PBE+U predicts that Rb2NiP2O7 (space group Cm) has a formation energy per atom of -2.43 eV per atom.
PBEsol predicts that TiVRe (space group Imma) has a formation energy per atom of -0.29 eV per atom.
r²SCAN predicts that SrGeMoO6 (space group P312) (remark: doubtful: it includes the strain energy of another functional's geometry) has a formation energy per atom of -2.36 eV per atom.
PBE predicts that GeSi5 (space group P3m1) has a formation energy per atom of 0.01 eV per atom.
PET-MAD-S 1.6 (machine-learned potential) predicts that ordered Ge0.25Si1.75C (space group P3m1) (remark: doubtful: it includes the strain energy of another functional's geometry) has a formation energy per atom of 0.14 eV per atom.
PBEsol predicts that In3BN4 (space group Pm) has a formation energy per atom of 0.01 eV per atom.
MACE-MPA-0 (machine-learned potential) predicts that K2GeO3 (space group C2/c) has a formation energy per atom of -1.73 eV per atom.
In experiments on CoSi (P213), the formation enthalpy is -100.4 kJ/mol (298 K). PBE gives B20 CoSi (remark: doubtful: it includes the strain energy of another functional's geometry) a formation energy per atom of -0.59 eV per atom.
PBE predicts that CrAl4B10 (space group P6/mmm) has a formation energy per atom of -0.09 eV per atom.
PBEsol gives TaVO5 (space group Pm) a formation energy per atom of -2.55 eV per atom.
r²SCAN predicts that NbWSe4 (space group P-6m2) (remark: doubtful: it includes the strain energy of another functional's geometry) has a formation energy per atom of -0.77 eV per atom.
r²SCAN predicts that CdNiSeTe (space group Cm) has a formation energy per atom of -0.31 eV per atom.